DFT results

Crystal, Symmetry, System, Theory, Remark, Result
hexagonal AuScSn, No. 189, -, vdW-DF3-opt2, doubtful: it includes the strain energy of another functional's geometry, formation energy from the elements -0.65 eV atom⁻¹
YbHg2, P6/mmm, "Sc substituting for Yb, 1 in 12", GGA-PBEsol, "doubtful: the average over energy may be far from the value at the Fermi level itself, and can even change the other way", density of states within about 0.4 eV of the Fermi energy 3.619 states/eV per atom